DFT results

Formula, Case, Theory, Remark, Shortest C–Ru bond length between adsorbate and surface [angstrom], Adsorbate C–C bond length [angstrom]
C2 adsorbed on the Ru(0001) surface precovered with 11.8 × 10^14 F atoms/cm², surface cell area 1.02 nm², rev-vdW-DF2, "the layer rearranges into a higher form than its reference, and a lower one may exist", 2.00, 1.35